Computed values

PBEsol run on YAg2GaAl in P4/nmm, (1 0 0) surface, d_slab = 4.1 Å finished: electronic density of states near the Fermi level (within about 0.2 eV) = 0.776 states/eV per atom
MACE-MPA-0 (machine-learned potential) run on RbTlI2 in R3m, (11-20) surface, 7.4 Å film finished: E_surf = 0.2 J/m²
LDA run on Nb4W3Mo4, thin film exposing the (110) face, ≈9-Å-thick layer with the outermost W substituted by Cr, indices in the ordered crystal's lattice basis finished: electronic density of states near the Fermi level (within about 0.2 eV) = 0.855 states/eV per atom
HSE06 run on In2Al4PSb5 in P1, neutral P-on-Al antisite (site 1 of 4), 24-atom cell, from the pure elements (remark: doubtful: it includes the strain energy of another functional's geometry) finished: defect formation enthalpy ΔHf = 2.3 eV
PBEsol run on MgPtPd4 in Cmmm, neutral V_{Pd} center (site 1 of 2), supercell of 36 atoms finished: electronic density of states near the Fermi level (within about 0.4 eV) = 0.920 states/eV per atom
r2SCAN run on Cd2Zn3Se5 in R3m, neutral V_{Se} center (site 2 of 5), supercell size: 40 atoms, reference: pure elements finished: defect formation enthalpy ΔHf = 3.9 eV
r2SCAN run on Ru2B3 in P63/mmc, Al_{B} center (6-fold site), 1 out of 24 finished: lattice parameter along the a axis = 2.930 angstrom, c = 12.89 angstrom, avg. dopant–NN distance (6 neighbors) = 2.324 angstrom, change in cell volume per atom = 2.427 %
r2SCAN+D3(BJ)-ATM run on Ag3AsS4 in I-42m finished: formation energy per atom = -0.2 eV per atom
EAM (force field) run on L10 AuCu in P4/mmm finished: elastic stiffness coefficient c44 = 60.36 GPa, ν (Hill average) = 0.376, polycrystalline longitudinal elastic wave velocity vl = 3.348 km s⁻¹, S-wave velocity of the polycrystalline material = 1.495 km s⁻¹, θD from the mean sound velocity = 206.3 K
r2SCAN+D3(BJ) run on Y2RhSi2 in C2/m, (0 1 0) surface, d_slab = 8.3 Å finished: electronic density of states near the Fermi level (within about 0.2 eV) = 0.657 states/eV per atom
BLYP run on SrCa2Zn3 in P4/mmm, (1 1 0) surface, d_slab = 7.8 Å finished: electronic density of states near the Fermi level (within about 0.2 eV) = 0.666 states/eV per atom
HSE06 run on Li2O in P42/mnm, (0 0 1) surface, d_slab = 18.4 Å finished: calculated minimum vertical band gap = 4.494 eV
r2SCAN+D3(BJ) run on Pt3SeS3Te2 in P3m1, neutral Li_{i} center, supercell size: 36 atoms, reference: pure elements finished: defect formation enthalpy ΔHf = -1.0 eV
PBEsol+DMFT run on Mn2CoAl in F-43m finished: largest screened d-shell local moment in the paramagnetic phase = 3.163 μ_B, largest instantaneous d-shell moment m_inst = 3.418 μ_B
PBEsol run on SnGeSeTe in R3m, (11-20) surface, d_slab = 6.3 Å finished: calculated minimum vertical band gap = 0.576 eV
rVV10 run on Sn5Ge3Te4 in Cm finished: electronic density of states near the Fermi level (within about 0.4 eV) = 0.267 states/eV per atom, GH = 14.41 GPa, Young's modulus E in the Hill approximation = 37.67 GPa, highest Gamma-point phonon wavenumber of the calculated cell = 202.2 cm^-1, ΔE_mix vs. Cmcm Sn2Te and Cmcm Ge2Te = 43.67 meV per atom, ν (Hill average) = 0.306